Simulation summary

Q: What does r2SCAN meta-GGA give for Li4MnOCl4 (P3m1)?
A: The formation energy from the elements is -2.00 eV/atom.

Q: What does DD-RSH-CAM with spin-orbit coupling give for NaCaLuF6 (P3)?
A: The calculated bandgap is 13.39 eV.

Task: estimate the r2SCAN meta-GGA result for Mn2Ir3 (I4/mmm).
Answer: crystallographic density D$_x$ 16.62 g/cc, E$_{hull}$ (compound itself excluded from the hull) 28 meV/atom, atomisation energy per atom 5.92 eV/atom and N(E$_F$) 0.68 per eV per atom

Task: estimate the r2SCAN meta-GGA result for orthorhombic Pt$_2$UGd (Amm2).
Answer: crystallographic density D$_x$ 14.37 g/cc, E$_{hull}$ (compound itself excluded from the hull) -4 meV/atom, atomisation energy per atom 6.28 eV/atom and N(E$_F$) 0.86 per eV per atom

Task: estimate the r2SCAN meta-GGA result for La4AsTe3 (P63/mmc).
Answer: formation energy from the elements -1.85 eV/atom

Task: estimate the GGA-PBE result for Mn2Co4SnSi (P4/mmm).
Answer: crystallographic density D$_x$ 8.32 g/cc, E$_{hull}$ (compound itself excluded from the hull) 17 meV/atom, atomisation energy per atom 4.69 eV/atom and N(E$_F$) 0.34 per eV per atom

Q: What does r2SCAN meta-GGA give for orthorhombic Ti$_3$Li$_{10}$Si$_2$O$_{15}$ (Cmc2$_1$)?
A: The V/N is 10.5 A^3/atom.

Task: estimate the r2SCAN+rVV10 result for orthorhombic ThCr$_2$O$_6$ (Fddd).
Answer: formation energy from the elements -2.81 eV/atom

Task: estimate the r2SCAN+U result for tetragonal MnBF$_5$ (I$\bar{4}$).
Answer: formation energy from the elements -3.03 eV/atom

Q: What does HSE06 hybrid DFT give for monoclinic BaRbAsO$_4$ (C2/m)?
A: The formation energy from the elements is -2.10 eV/atom.

Task: estimate the r2SCAN meta-GGA result for hexagonal InZnBa (P6$_3$/mmc).
Answer: G 17 GPa and Young's modulus 42 GPa

Q: What does r2SCAN+D4 give for monoclinic CI$_6$Cl$_3$ (Cm)?
A: The V/N is 37.6 A^3/atom.

Task: estimate the r2SCAN meta-GGA result for monoclinic VNbSe$_4$ (P2/m).
Answer: crystallographic density D$_x$ 5.61 g/cc, E$_{hull}$ (compound itself excluded from the hull) 25 meV/atom, atomisation energy per atom 4.45 eV/atom and N(E$_F$) 0.24 per eV per atom

Task: estimate the r2SCAN meta-GGA result for cubic PdLi$_2$Si (F$\bar{4}$3m).
Answer: calculated bandgap 0.00 eV

Task: estimate the r2SCAN meta-GGA result for tetragonal Mo$_2$CuBiO$_8$ (I$\bar{4}$).
Answer: total magnetic moment per atom 0.00 μB/atom

Q: What does r2SCAN meta-GGA give for triclinic Co$_2$F$_7$ (P$\bar{1}$)?
A: The calculated direct band gap is 0.70 eV.

Q: What does HSE06 hybrid DFT give for cubic TaBiCs$_2$O$_6$ (Fm$\bar{3}$m)?
A: The total magnetic moment per atom is 0.00 μB/atom.

Task: estimate the r2SCAN+rVV10 result for RbTaF5 (C2/c).
Answer: V/N 16.4 A^3/atom

Q: What does r2SCAN+rVV10 give for Au2SiTe (P-4m2)?
A: The crystallographic density D$_x$ is 8.87 g/cc, the atomisation energy per atom is 3.71 eV/atom and the N(E$_F$) is 0.147 per eV per atom.

Q: What does HSE06 hybrid DFT give for CsRb3Hg2F4 (P4mm)?
A: The calculated bandgap is 1.89 eV.

Task: estimate the HSE06, on r2SCAN+rVV10's cells result for orthorhombic AgCsBr$_2$ (Cmcm).
Answer: pressure coefficient dE_g/dp of the HSE06 bandgap 19 meV per GPa and HSE06 bandgap deformation potential dE_g/dlnV -0.43 eV

Task: estimate the r2SCAN meta-GGA result for tetragonal Ta$_4$UN$_4$ (I4/m).
Answer: calculated bandgap 0.00 eV

Task: estimate the r2SCAN meta-GGA result for tetragonal Fe$_4$YGe$_2$ (P4$_2$/mnm).
Answer: total magnetic moment per atom 1.41 μB/atom

Q: What does r2SCAN meta-GGA give for tetragonal TlIF$_4$ (I4/mcm)?
A: The formation energy from the elements is -1.64 eV/atom.